Calculated properties

We ran DFT (r2SCAN) on the 193Ir Mössbauer effect in Fe3 Ir1 Zr2 [R-3m] and found that its Mössbauer quadrupole splitting of iridium is -3.05 mm/s, its EFG tensor eigenvalue V_zz for Ir is -19.8 ×10²¹ V/m² and its asymmetry parameter of the electric field gradient at Ir is 0.00.
We ran r²SCAN + spin-orbit coupling on holes in CrO2F2 (chromyl fluoride) [P21/c] (remark: The holes are so heavy that they may hop rather than move in bands, which the calculation assumes) and found that its largest ratio of power factor to scattering time at 300 K is 7.0 ×10¹⁰ W/(m K² s).